First-principles data

Calculations on Al on Si's site next to C on Si's site in 3C-SiC [F-43m] (3C polytype, charge 0, spin 1/2, about Cs symmetry, nucleus: C with 3 Si at 1.85 to 1.87 Å and 1 Al at 1.95 Å, 3.27 Å from the atom with the most spin, mean of 2 alike) with r²SCAN on HSE06 geometries (remark: in a test radical the isotropic part was over 25% off the all-electron value) yield an A_iso(¹³C) of 10.1 MHz and an anisotropic ¹³C HFC A_aniso (A∥ = A_iso + 2A_aniso) of 5.95 MHz.